Simulation summary

Q: What does LAK on r2SCAN geometries give for an O atom (bonded to 2 In and 2 Zn; 3.47 Å from the defect) at an O vacancy (charge +2; the missing O was bonded to 2 Ga and 1 Zn; nearest metals Ga at 1.9 Å, Zn at 1.9 Å, Ga at 2.0 Å, Zn at 3.2 Å and Zn at 3.3 Å) in amorphous InGaZnO$_{4}$ cooled from the melt at 3 K/ps (remark: such values missed their lab check; a learned potential made the glass)?
A: The ¹⁷O C_Q is -2.31 MHz.